Computed values

HSE run on calcium hafnium selenide Ca6HfSe8 (No. 225) finished: calculated band gap = 2.77 eV
SG4 run on LiSrP (P-6m2), +2.4% biaxial strain in the (11-20) plane finished: calculated band gap = 0.55 eV